We ran r²SCAN with semicore states on a Ga atom (bonded to 5 O at 1.86 to 2.14 Å) in amorphous Ga-Zn oxide (Ga:Zn = 1:1) (defect-free, quenched sample 4) (remark: such values missed their lab check; a learned potential made the glass) and found that its quadrupole coupling C_Q of ⁷¹Ga is 14.2 MHz. When a Ga atom (bonded to 5 O; 3.95 Å from the defect) at interstitial H (charge -1; as a hydroxyl; nearest metals Ga at 2.4 Å, Ga at 2.5 Å, Ga at 2.7 Å, Ga at 3.3 Å and Ga at 3.3 Å) in amorphous Ga2O3 is calculated with r²SCAN (remark: such values missed their lab check; a learned potential made the glass; metals trap two of the electrons; includes a lasting rearrangement of the glass), the quadrupole coupling C_Q of ⁷¹Ga is -15.8 MHz and the field-gradient asymmetry η is 0.42. When a Ga atom (with a share of the trapped electrons; neighbours O at 1.88, 1.97 and 1.99 Å; nearest metal Ga at 2.63 Å; 1.53 Å from the defect) at an O vacancy (charge 0; the missing O was bonded to 3 Ga; nearest metals Ga at 1.5 Å, Ga at 1.7 Å, Ga at 1.9 Å, Ga at 3.6 Å and Ga at 3.6 Å) in amorphous In-Ga oxide (In:Ga = 1:5) is calculated with HSE06 on r²SCAN geometries (remark: such values missed their lab check; a learned potential made the glass), the quadrupole coupling C_Q of ⁷¹Ga is -26.3 MHz and the field-gradient asymmetry η is 0.37. When a Ga atom (bonded to 5 O; 2.49 Å from the defect) at interstitial H (charge -1; as H on metal; nearest metals Ga at 1.5 Å, Zn at 2.4 Å, Ga at 2.5 Å, Ga at 2.9 Å and Ga at 3.3 Å) in amorphous oxide of Ga and Zn in the atomic ratio 2:1 is calculated with LAK on r²SCAN geometries (remark: such values missed their lab check; a learned potential made the glass; usually not the lowest form at this charge), the quadrupole coupling C_Q of ⁷¹Ga is 22.1 MHz. When a Ga atom (bonded to 4 O; to 5 O without the defect; 2.48 Å from the defect) at an O vacancy (charge +2; the missing O was bonded to 2 Ga and 1 Zn; nearest metals Ga at 1.4 Å, Zn at 2.2 Å, Ga at 2.5 Å, Zn at 2.7 Å and Zn at 2.8 Å) in In-Ga-Zn oxide (amorphous, 2:1:3 metal atomic ratio) is calculated with LAK on r²SCAN geometries (remark: such values missed their lab check; a learned potential made the glass; includes a lasting rearrangement of the glass), the quadrupole coupling C_Q of ⁷¹Ga is 18.5 MHz. When a Ga atom (bonded to 4 O; 2.69 Å from the defect) at interstitial H (charge -1; as H on metal; nearest metals Zn at 1.7 Å, Ga at 1.8 Å, Ga at 2.7 Å, Zn at 2.8 Å and Zn at 3.0 Å) in amorphous oxide of Ga and Zn in the atomic ratio 1:2 is calculated with r²SCAN (remark: such values missed their lab check; a learned potential made the glass; usually not the lowest form at this charge; includes a lasting rearrangement of the glass), the quadrupole coupling C_Q of ⁷¹Ga is 17.0 MHz and the field-gradient asymmetry η is 0.76. We ran LAK on r²SCAN geometries on a Ga atom (bonded to 5 O at 1.88 to 2.05 Å) in amorphous oxide of In and Ga in the atomic ratio 2:1 (melt-quench model no. 7, without defects) (remark: such values missed their lab check; a learned potential made the glass) and found that its quadrupole coupling C_Q of ⁷¹Ga is -13.6 MHz. We ran LAK on r²SCAN geometries on a Ga atom (bonded to 4 O; 3.15 Å from the defect) at interstitial H (charge +1; as a hydroxyl; nearest metals Ga at 2.3 Å, Ga at 2.4 Å, Ga at 2.7 Å, Ga at 2.9 Å and Ga at 3.1 Å) in amorphous oxide of Ga and Zn in the atomic ratio 5:1 (remark: such values missed their lab check; a learned potential made the glass) and found that its quadrupole coupling C_Q of ⁷¹Ga is 17.4 MHz. When a Ga atom (bonded to 4 O; 3.09 Å from the defect) at an O vacancy with one H 2.6 Å away (charge -1; as H on metal; the missing O was bonded to 3 In; the metals nearest to the vacant site are In at 1.5 Å, In at 2.0 Å, In at 2.3 Å, Ga at 3.1 Å and Zn at 3.2 Å) in In-Ga-Zn oxide (amorphous, 2:3:1 metal atomic ratio) is calculated with HSE06 on r²SCAN geometries (remark: such values missed their lab check; a learned potential made the glass; metals trap two of the electrons, and in HSE06 such forms are almost never as stable as charge +1), the quadrupole coupling C_Q of ⁷¹Ga is -14.9 MHz. When a Ga atom (bonded to 5 O; 2.53 Å from the defect) at interstitial H (charge +1; as a hydroxyl; nearest metals Ga at 2.5 Å, Ga at 2.6 Å, Ga at 2.6 Å, Ga at 3.1 Å and Ga at 3.2 Å) in In-Ga-Zn oxide (amorphous, 1:4:1 metal atomic ratio) is calculated with r²SCAN (remark: such values missed their lab check; a learned potential made the glass), the quadrupole coupling C_Q of ⁷¹Ga is 15.2 MHz and the field-gradient asymmetry η is 0.47. We ran LAK on r²SCAN geometries on a Ga atom (bonded to 4 O; 2.70 Å from the defect) at interstitial H (charge +1; as a hydroxyl; nearest metals Ga at 2.4 Å, Zn at 2.5 Å, Ga at 2.7 Å, Zn at 2.8 Å and In at 2.9 Å) in In-Ga-Zn oxide (amorphous, 1:1:2 metal atomic ratio) (remark: such values missed their lab check; a learned potential made the glass) and found that its quadrupole coupling C_Q of ⁷¹Ga is 14.3 MHz. When a Ga atom (bonded to 5 O; 3.85 Å from the defect) at an O vacancy (charge +2; the missing O was bonded to 2 In and 1 Zn; nearest metals In at 2.3 Å, Zn at 2.6 Å, Zn at 2.8 Å, In at 2.9 Å and Zn at 3.2 Å) in In-Ga-Zn oxide (amorphous, 2:1:2 metal atomic ratio) is calculated with LAK on r²SCAN geometries (remark: such values missed their lab check; a learned potential made the glass), the quadrupole coupling C_Q of ⁷¹Ga is -18.7 MHz. We ran r²SCAN on a Ga atom (bonded to 6 O; to 5 O without the defect; 3.88 Å from the defect) at an O vacancy holding one H (charge -1; as H on metal; the missing O was bonded to 3 In and 1 Ga; nearest metals Ga at 1.8 Å, In at 2.2 Å, In at 2.4 Å, In at 2.7 Å and Ga at 2.8 Å) in amorphous oxide of In and Ga in the atomic ratio 1:2 (remark: such values missed their lab check; a learned potential made the glass; metals trap two of the electrons, and in HSE06 such forms are almost never as stable as charge +1; includes a lasting rearrangement of the glass) and found that its quadrupole coupling C_Q of ⁷¹Ga is -10.7 MHz and its field-gradient asymmetry η is 0.34. We ran HSE06 on r²SCAN geometries on a Ga atom (bonded to 4 O; 3.29 Å from the defect) at interstitial H (charge +1; as a hydroxyl; nearest metals Ga at 2.4 Å, Ga at 2.4 Å, Zn at 2.6 Å, Zn at 2.7 Å and In at 2.8 Å) in In-Ga-Zn oxide (amorphous, 1:2:1 metal atomic ratio) (remark: such values missed their lab check; a learned potential made the glass) and found that its quadrupole coupling C_Q of ⁷¹Ga is -20.6 MHz. When a Ga atom (bonded to 4 O at 1.82 to 1.95 Å) in amorphous oxide of In and Ga in the atomic ratio 1:1 (melt-quench model no. 8, without defects) is calculated with LAK on r²SCAN geometries (remark: such values missed their lab check; a learned potential made the glass), the quadrupole coupling C_Q of ⁷¹Ga is 14.5 MHz.